crystal	space group	system	method	remark	isotropic ¹⁴N hfcc [MHz]	dipolar hyperfine coupling T of ¹⁴N (A∥ = A$_{iso}$ + 2T) [MHz]	¹⁴N quadrupole coupling constant e²qQ/h [MHz]	η$_Q$	spin density integrated over the atom's Voronoi cell [electrons]	N$_s$↑ − N$_s$↓ in the atom's PAW sphere [electrons]
wurtzite AlN	P63mc	vacancy of Al next to interstitial H, charge +1, spin 3/2, about Cs symmetry, nucleus: N with 3 Al at 1.88 to 1.90 Å, with the most spin, mean of 3 alike	DFT-HSE06	a state with opposed spins is lower; the ground state is unsure	8.26	12.5	5.78	0.02	0.833	0.019